- PbGeSeO6 (#149): DD-RSH-CAM computed band gap 4.1 eV
- V3CP (Cmcm), +0.5% biaxial strain in the (001) plane: PBEsol density of states within about 0.2 eV of the Fermi level 0.738 states/eV per atom, energy relative to the unstrained cell 0.515 meV/atom, mean in-plane stress, positive in tension 1.699 GPa